compound; symmetry; functional; elastic stiffness constant C44 [GPa]; Poisson's ratio from the Hill-averaged bulk and shear moduli; vL (polycrystal) [km/s]; vt (polycrystal) [km/s]; elastic-constant Debye temperature TD [K]
Hg4SSeTe2; P3m1; Stillinger-Weber (force field); 15.25; 0.350; 2.947; 1.416; 152.7